Computed values

1. bare Cu(111) surface, surface Cu atom (bonded to 9 Cu, and to C of the adsorbate; 0.1 Å above the adsorbate-free surface's top heavy atom; one of 3 alike) beside intact adsorbed CH3, at a coverage of 1.14/nm²: RPBE ΔSCF on r²SCAN+rVV10 geometries copper 2p3/2 electron binding energy below the Fermi level after calibration against a single experimental peak 932.65 eV, ΔBE(Cu 2p3/2) vs. the substrate peak -0.16 eV